Formula & Symmetry & Functional & Formation enthalpy [eV/atom] \\
\hline
TaPt2 & Immm & HSE06 & -0.90 \\
BaAg₂P₄ & Fddd & HSE06 & -0.34 \\
SnPbGe3Si3 & Pm & r²SCAN+SOC & 0.16 \\
V₂Ga & I4/mmm & r²SCAN & -0.25 \\
SrCaRh2Sn2 & Imma & PBEsol & -0.66 \\
GaB₂NSb₂ & P3m1 & PBEsol & 0.17 \\
Ta₂AlW₆Ti₃ & Imm2 & SOGGA & -0.03 \\
MgGaP & P4/nmm & r²SCAN & -0.40 \\